First-principles data

a-In-Zn-O (cation ratio In:Zn = 1:2), O atom (bonded to 1 In and 3 Zn; 3.19 Å from the defect) at an O vacancy holding one H (charge +1; as H on metal; the missing O was bonded to 5 Zn; nearest metals Zn at 1.9 Å, Zn at 2.0 Å, Zn at 2.1 Å, Zn at 2.4 Å and Zn at 2.5 Å); r2SCAN meta-GGA (remark: not checked against measurements; a learned potential made the glass; without the cell's charged background, about 0.2 eV higher per unit of positive charge; with the core hole its sign may differ); initial-state O 1s core-level shift (CLS) from the mean O binding energy in the defect-free film: -0.65 eV; O 1s binding energy shift in the initial-state approximation, relative to the same atom without the defect: -0.18 eV
non-crystalline Ga$_2$O$_3$, O atom (bonded to 3 Ga; 3.69 Å from the defect) at interstitial H (charge +1; as a hydroxyl; nearest metals Ga at 2.4 Å, Ga at 2.7 Å, Ga at 3.1 Å, Ga at 3.3 Å and Ga at 3.3 Å); r2SCAN meta-GGA (remark: not checked against measurements; a learned potential made the glass; without the cell's charged background, about 0.2 eV higher per unit of positive charge; with the core hole its sign may differ); initial-state O 1s core-level shift (CLS) from the mean O binding energy in the defect-free film: -0.23 eV; O 1s binding energy shift in the initial-state approximation, relative to the same atom without the defect: -0.02 eV
a-In–Ga–Zn–O with cation ratio In:Ga:Zn = 10:1:1, O atom (bonded to 3 In and 1 Zn; 3.67 Å from the defect) at an O vacancy (charge +2; the missing O was bonded to 3 In; nearest metals In at 1.8 Å, In at 2.4 Å, In at 2.5 Å, In at 3.2 Å and In at 3.3 Å); r2SCAN meta-GGA (remark: not checked against measurements; a learned potential made the glass; without the cell's charged background, about 0.2 eV higher per unit of positive charge; with the core hole its sign may differ); initial-state O 1s core-level shift (CLS) from the mean O binding energy in the defect-free film: 0.29 eV; O 1s binding energy shift in the initial-state approximation, relative to the same atom without the defect: -0.21 eV
amorphous In-Ga-Zn oxide (In:Ga:Zn = 3:1:2), O atom (bonded to 3 In and 1 Zn; 3.24 Å from the defect) at interstitial H (charge +1; as a hydroxyl; nearest metals Zn at 2.4 Å, In at 2.5 Å, Zn at 2.7 Å, In at 2.8 Å and Ga at 2.8 Å); r2SCAN meta-GGA (remark: not checked against measurements; a learned potential made the glass; without the cell's charged background, about 0.2 eV higher per unit of positive charge; with the core hole its sign may differ); initial-state O 1s core-level shift (CLS) from the mean O binding energy in the defect-free film: 0.35 eV; O 1s binding energy shift in the initial-state approximation, relative to the same atom without the defect: 0.30 eV
a-Ga-Zn-O (cation ratio Ga:Zn = 1:2), O atom (bonded to 1 Ga and 2 Zn; 2.74 Å from the defect) at an O vacancy (charge +2; the missing O was bonded to 1 Ga and 2 Zn; nearest metals Zn at 2.4 Å, Ga at 2.4 Å, Zn at 3.0 Å, Zn at 3.2 Å and Zn at 3.5 Å); r2SCAN meta-GGA (remark: not checked against measurements; a learned potential made the glass; without the cell's charged background, about 0.2 eV higher per unit of positive charge; with the core hole its sign may differ); initial-state O 1s core-level shift (CLS) from the mean O binding energy in the defect-free film: 0.12 eV; O 1s binding energy shift in the initial-state approximation, relative to the same atom without the defect: 0.61 eV
a-In–Ga–Zn–O with cation ratio In:Ga:Zn = 3:2:1, O atom (bonded to 2 Ga and 1 Zn; 3.69 Å from the defect) at interstitial H (charge +1; as a hydroxyl; nearest metals Ga at 2.5 Å, In at 2.7 Å, Zn at 2.8 Å, Ga at 3.1 Å and In at 3.1 Å); r2SCAN meta-GGA (remark: not checked against measurements; a learned potential made the glass; includes a lasting rearrangement of the glass; without the cell's charged background, about 0.2 eV higher per unit of positive charge; with the core hole its sign may differ); initial-state O 1s core-level shift (CLS) from the mean O binding energy in the defect-free film: 0.54 eV; O 1s binding energy shift in the initial-state approximation, relative to the same atom without the defect: 0.08 eV
a-In–Ga–Zn–O with cation ratio In:Ga:Zn = 4:1:1, O atom (neighbours Ga at 1.88 Å (which has 4 O), Zn at 1.93 Å (4 O), Zn at 2.00 Å (4 O), In at 2.39 Å (6 O)), non-defective cell, melt-quench realization 7; r2SCAN meta-GGA (remark: not checked against measurements; a learned potential made the glass); initial-state O 1s core-level shift (CLS) from the mean O binding energy in the defect-free film: -0.07 eV
amorphous In-Zn oxide (In:Zn = 2:1), O atom (bonded to 3 In and 1 Zn; to 2 In and 1 Zn without the defect; 2.82 Å from the defect) at interstitial H (charge +1; as a hydroxyl; nearest metals In at 2.5 Å, In at 2.6 Å, Zn at 2.7 Å, In at 2.8 Å and Zn at 2.9 Å); r2SCAN meta-GGA (remark: not checked against measurements; a learned potential made the glass; without the cell's charged background, about 0.2 eV higher per unit of positive charge; with the core hole its sign may differ); initial-state O 1s core-level shift (CLS) from the mean O binding energy in the defect-free film: 0.01 eV; O 1s binding energy shift in the initial-state approximation, relative to the same atom without the defect: 0.07 eV
amorphous In-Ga oxide (In:Ga = 2:1), O atom (bonded to 2 In and 1 Ga; 2.64 Å from the defect) at an O vacancy (charge +2; the missing O was bonded to 2 In and 2 Ga; nearest metals Ga at 2.3 Å, Ga at 2.3 Å, In at 2.4 Å, In at 2.4 Å and In at 3.6 Å); r2SCAN meta-GGA (remark: not checked against measurements; a learned potential made the glass; without the cell's charged background, about 0.2 eV higher per unit of positive charge; with the core hole its sign may differ); initial-state O 1s core-level shift (CLS) from the mean O binding energy in the defect-free film: 0.86 eV; O 1s binding energy shift in the initial-state approximation, relative to the same atom without the defect: 0.64 eV
amorphous Ga-Zn oxide (Ga:Zn = 5:1), O atom (bonded to 3 Ga; 2.84 Å from the defect) at interstitial H (charge +1; as a hydroxyl; nearest metals Ga at 2.3 Å, Ga at 2.4 Å, Ga at 2.5 Å, Ga at 2.6 Å and Ga at 3.4 Å); r2SCAN meta-GGA (remark: not checked against measurements; a learned potential made the glass; includes a lasting rearrangement of the glass; without the cell's charged background, about 0.2 eV higher per unit of positive charge; with the core hole its sign may differ); initial-state O 1s core-level shift (CLS) from the mean O binding energy in the defect-free film: 0.64 eV; O 1s binding energy shift in the initial-state approximation, relative to the same atom without the defect: 0.16 eV
a-In-Ga-O (cation ratio In:Ga = 3:1), O atom (bonded to 4 In; 3.98 Å from the defect) at interstitial H (charge +1; as a hydroxyl; nearest metals In at 2.6 Å, Ga at 2.6 Å, Ga at 2.7 Å, In at 2.9 Å and In at 2.9 Å); r2SCAN meta-GGA (remark: not checked against measurements; a learned potential made the glass; without the cell's charged background, about 0.2 eV higher per unit of positive charge; with the core hole its sign may differ); initial-state O 1s core-level shift (CLS) from the mean O binding energy in the defect-free film: 0.71 eV; O 1s binding energy shift in the initial-state approximation, relative to the same atom without the defect: 0.26 eV
amorphous In-Ga-Zn oxide (In:Ga:Zn = 5:1:6), O atom (bonded to 2 In and 1 Zn; to 2 In and 2 Zn without the defect; 2.73 Å from the defect) at an O vacancy holding one H (charge +1; as H on metal; the missing O was bonded to 3 In and 1 Zn; nearest metals Zn at 2.0 Å, In at 2.3 Å, In at 2.4 Å, In at 2.8 Å and In at 2.8 Å); r2SCAN meta-GGA (remark: not checked against measurements; a learned potential made the glass; without the cell's charged background, about 0.2 eV higher per unit of positive charge; with the core hole its sign may differ); initial-state O 1s core-level shift (CLS) from the mean O binding energy in the defect-free film: -0.11 eV; O 1s binding energy shift in the initial-state approximation, relative to the same atom without the defect: 0.04 eV